First-principles data

| crystal | system | method | shortest bond from adsorbate S to surface Ir [Å] |
|---|---|---|---|
| adsorbed S atom on the bare (111) surface of iridium | coverage of 0.98 × 10¹⁴ cm⁻² | RPBE | 2.31 |